* Si vacancy with N in place of C beside it near the interface of nitrided SiO2 on the polar faces of 4H-SiC, d = 3.2 Å into 4H-SiC, interface 1, 4H-SiC (0001) (Si face)/nitrided SiO2: TASK (remark: one site in one model; the defect moves or rebonds away from this site; includes a wider rearrangement of the stack; its rebonding leaves an atom further out short of a bond; the same calculation in HSE06 missed its lab check) (+3/+2) charge transition level above the VBM of 4H-SiC 0.12 eV, (+2/+1) charge transition level above the VBM of 4H-SiC 0.13 eV